Calculated properties

tetragonal GeC (space group #136)
functional: PET-OMat-S (machine-learned potential)
isotropic average of the lattice thermal conductivity tensor at 300 K: 155.0 W m-1 K-1
κ_L (⊥ c, 300 K): 134.0 W m-1 K-1
lattice thermal conductivity parallel to c (300 K): 197.0 W m-1 K-1
direction-averaged lattice contribution to the thermal conductivity at 300 K with every element isotopically pure: 234.3 W m-1 K-1